[PET-MAD] wurtzite InP, (21-30) surface: adsorption energy of whole CH4 by a learned potential, which relaxed the structures = -0.16 eV
[PET-MAD] LaNiGa2 (Cmcm), (131) surface: adsorption energy of whole CH4 by a learned potential, which relaxed the structures = -0.36 eV
[PET-MAD] scandium vanadium oxide ScV3O9 (C2/m, monoclinic), (10-1) surface: adsorption energy of whole CH4 by a learned potential, which relaxed the structures = -0.33 eV